First-principles data

amorphous Ga-Zn oxide (Ga:Zn = 5:1), Ga atom (bonded to 4 O; 3.86 Å from the defect) at an O vacancy with one H 4.0 Å away (charge +1; as H on metal; the missing O was bonded to 3 Ga; the metals nearest to the vacant site are Ga at 1.7 Å, Ga at 2.1 Å, Ga at 2.4 Å, Ga at 3.0 Å and Ga at 3.4 Å) / DFT (r2SCAN) (remark: not checked against measurements; a learned potential made the glass; includes a lasting rearrangement of the glass; without the cell's charged background, about 0.2 eV higher per unit of positive charge; with the core hole its sign may differ) / initial-state chemical shift of the Ga 1s binding energy from its mean in the defect-free film: -0.09 eV / initial-state ΔBE(Ga 1s) vs. the same atom without the defect: 0.06 eV